Calculated properties

## Cd2HgSe2Te (space group Cm), neutral Hg-on-Cd antisite (next to 2 Se and 2 Te), 36-atom cell, from the pure elements
DFT-HSE06 results
formation energy E$_f$: 0.77 eV

## Sr$_2$MgS$_3$ (space group P-3m1, #164), V$_{\mathrm{Sr}}^{0}$, 24-atom cell, from the pure elements
MACE-MPA-0 (machine-learned potential) results
formation energy E$_f$: 5.72 eV

## Zr$_6$TiBi$_2$ (space group P31m, #157), V$_{\mathrm{Bi}}^{0}$, 27-atom cell, from the pure elements
DFT (LDA) results
remark: doubtful: it includes the strain energy of another functional's geometry
formation energy E$_f$: 3.89 eV

## B$_5$SbAs$_4$ (space group R3m, #160), V$_{\mathrm{As}}^{0}$ (site 2 of 4), 30-atom cell, from the pure elements
SevenNet-l3i5+D3(BJ) (machine-learned potential) results
formation energy E$_f$: 3.85 eV